Computed values

A surface Zn atom (bonded to 3 F and O, and to Cl of the adsorbate; 1.4 Å below the adsorbate-free surface's top heavy atom) beside intact adsorbed HfCl4 on fluorinated ZnO(10-10) surface of wurtzite, 11.9 F per nm² (θ = 0.75 nm⁻²) was studied in HSE06 ΔSCF on r²SCAN+rVV10 geometries (remark: its lab check passed, but had no case like this; the surface is metastable, as it has a lower form; its calibration, in a metal, may not carry over; at best metastable, as a reacted form is lower; a bond of the surface opens), where its BE(Zn 2p3/2) relative to E_vac of the surface prior to adsorption (single-line experimental calibration) equals 1028.60 eV.